r²SCAN run on LaMnP2Ru in F222 finished: density of electronic states g(E) within roughly 0.4 eV on either side of the Fermi level = 0.612 states/eV per atom, ΔE vs. I-4m2 order = -20.00 meV atom⁻¹
HSEsol run on Hf2Te in C2/m, +3% biaxial strain in the (001) plane, other dimensions held finished: density of electronic states g(E) within roughly 0.4 eV on either side of the Fermi level = 0.497 states/eV per atom
r²SCAN run on AlGaIn2Sc8 in Imm2, (100) biaxial strain, ε = +1.5% finished: density of electronic states g(E) within roughly 0.4 eV on either side of the Fermi level = 1.077 states/eV per atom, total energy per atom referenced to zero strain = 4.020 meV atom⁻¹, avg. in-plane stress (+ = tension) = 1.838 GPa
r²SCAN run on Pd8Sn3Pb in Pm, -1% uniaxial strain along [100] finished: density of electronic states g(E) within roughly 0.4 eV on either side of the Fermi level = 0.353 states/eV per atom
GGA-PBEsol run on Co2Ni3Si10 in Immm, +2.4% biaxial strain in the (001) plane, other dimensions held finished: density of electronic states g(E) within roughly 0.4 eV on either side of the Fermi level = 0.210 states/eV per atom, total energy per atom referenced to zero strain = 17.45 meV atom⁻¹, avg. in-plane stress (+ = tension) = 8.539 GPa
rev-vdW-DF2 run on Pt4S4Se6Zr in P3m1 finished: density of electronic states g(E) within roughly 0.4 eV on either side of the Fermi level = 0.233 states/eV per atom
r2SCAN+rVV10 run on C8CrNbSi2Ti4 in Pm finished: density of electronic states g(E) within roughly 0.4 eV on either side of the Fermi level = 0.211 states/eV per atom, electron spin polarization in an energy window around EF = 28.61 %, largest on-site spin moment = 1.928 μ_B
GGA-PBEsol run on As4CaNiPdSr in P1, -0.5% strain applied along the [100] axis finished: density of electronic states g(E) within roughly 0.4 eV on either side of the Fermi level = 0.372 states/eV per atom, total energy per atom referenced to zero strain = 0.131 meV atom⁻¹, axial stress under uniaxial loading (tensile positive) = -0.309 GPa
r2SCAN+D3(BJ) run on C12H8N2Te4 in P-1, +1% biaxial strain in the (001) plane finished: density of electronic states g(E) within roughly 0.4 eV on either side of the Fermi level = 0.085 states/eV per atom, total energy per atom referenced to zero strain = 0.060 meV atom⁻¹, avg. in-plane stress (+ = tension) = 0.220 GPa
r2SCAN+rVV10 run on 2H-tantalum disulfide in P63/mmc finished: density of electronic states g(E) within roughly 0.4 eV on either side of the Fermi level = 0.603 states/eV per atom, relative energy E_rel (reference: Fmm2 structure) = -3.22 meV atom⁻¹
r²SCAN run on Ni2Pd9Te in P4/mmm finished: density of electronic states g(E) within roughly 0.4 eV on either side of the Fermi level = 1.103 states/eV per atom, electron spin polarization in an energy window around EF = -41.63 %, largest on-site spin moment = 0.963 μ_B
DFT-LDA run on BiHf4Pd4Sb3 in Fmm2, keeping the Hf4Ni4BiSb3 lattice finished: density of electronic states g(E) within roughly 0.4 eV on either side of the Fermi level = 0.653 states/eV per atom
AM05 run on Nb8Ni3Pt in C2/m finished: density of electronic states g(E) within roughly 0.4 eV on either side of the Fermi level = 0.853 states/eV per atom
vdW-DF2 run on LiPdAu3C6N6 in P312 (remark: doubtful: the average over energy may be far from the value at the Fermi level itself, and can even change the other way) finished: density of electronic states g(E) within roughly 0.4 eV on either side of the Fermi level = 0.340 states/eV per atom
GGA-PBEsol run on CuInSe4Sn in Imma finished: density of electronic states g(E) within roughly 0.4 eV on either side of the Fermi level = 0.299 states/eV per atom
DFT-LDA run on S3SeTa8 in I4mm, under an applied pressure of 6 GPa finished: density of electronic states g(E) within roughly 0.4 eV on either side of the Fermi level = 0.499 states/eV per atom
r²SCAN run on Au9CuLi2 in Cmmm finished: density of electronic states g(E) within roughly 0.4 eV on either side of the Fermi level = 0.258 states/eV per atom
r2SCAN+SOC run on AlGaMo4W2 in P-1, P-1 ordering finished: density of electronic states g(E) within roughly 0.4 eV on either side of the Fermi level = 0.419 states/eV per atom
r²SCAN run on CoMo11 in Immm finished: density of electronic states g(E) within roughly 0.4 eV on either side of the Fermi level = 0.678 states/eV per atom, electron spin polarization in an energy window around EF = 6.63 %, largest on-site spin moment = 1.877 μ_B
GGA-PBEsol run on CrN4NbZr2 in I-4m2, AFM, alternating (101) planes finished: density of electronic states g(E) within roughly 0.4 eV on either side of the Fermi level = 0.431 states/eV per atom, largest on-site spin moment = 2.584 μ_B, energy difference ΔE relative to the ferromagnetically initialised solution = 62.42 meV per Cr atom
HSE12s run on Co4Fe4Ge3Si in P-1 (remark: doubtful: the cells may be in different spin or electronic states, so their differences needn't come from the stated change) finished: density of electronic states g(E) within roughly 0.4 eV on either side of the Fermi level = 0.232 states/eV per atom, electron spin polarization in an energy window around EF = -11.41 %
MGGAC run on AsBiP4Y6 in C2/m finished: density of electronic states g(E) within roughly 0.4 eV on either side of the Fermi level = 0.078 states/eV per atom
HSE run on Fe2Pb3Rh8SnZn2 in I4/mmm, -0.8% strain applied along the [001] axis (remark: doubtful: the run may have ended in a false, metastable or unconverged electronic or spin state) finished: density of electronic states g(E) within roughly 0.4 eV on either side of the Fermi level = 0.316 states/eV per atom, electron spin polarization in an energy window around EF = -34.45 %, largest on-site spin moment = 3.656 μ_B
r2SCAN+rVV10 run on HfTiCr4 in Pmma, -4.5% uniaxial strain along [100], other dimensions held finished: density of electronic states g(E) within roughly 0.4 eV on either side of the Fermi level = 0.606 states/eV per atom, total energy per atom referenced to zero strain = 29.03 meV atom⁻¹, axial stress under uniaxial loading (tensile positive) = -15.37 GPa